Na2GeS3 (P2_1/c, No. 14) was studied in r²SCAN+rVV10, where its density equals 2.61 g/cm³, its energy above competing phases equals -10 meV/atom and its cohesive energy equals 3.59 eV/atom. As measured, it has a density of 2.51 g/cm³ (monoclinic). Within r²SCAN, FeB2 (iron diboride) (Pnma, No. 62) is found to have a density of 5.90 g/cm³ and a cohesive energy of 5.65 eV/atom. Within r²SCAN+rVV10, ThTe2 (thorium ditelluride) (P-62m, No. 189) is found to have a density of 8.62 g/cm³, an energy above competing phases of -44 meV/atom, a cohesive energy of 5.21 eV/atom and a states at Fermi level of 0.05 per eV per atom. Within r²SCAN, ZnCd3Mg2Li6Te6Br6 (Pm, No. 6) is found to have a density of 4.02 g/cm³, an energy above competing phases of 33 meV/atom and a cohesive energy of 2.84 eV/atom. Within r²SCAN+rVV10, InAs5O9 (P-3) is found to have a density of 4.08 g/cm³, an energy above competing phases of 113 meV/atom and a cohesive energy of 4.19 eV/atom. Within r²SCAN, CuVO3 (Pnma) is found to have a density of 4.27 g/cm³, an energy above competing phases of 59 meV/atom and a cohesive energy of 5.28 eV/atom. Cs2Hg2I4Br2·H2O (Pc) was studied in r²SCAN+rVV10, where its density equals 5.20 g/cm³, its energy above competing phases equals 1 meV/atom and its cohesive energy equals 2.51 eV/atom. HgBaKSeSF (Pmmn, No. 59) was studied in r²SCAN+rVV10, where its density equals 5.50 g/cm³, its energy above competing phases equals 49 meV/atom and its cohesive energy equals 3.65 eV/atom.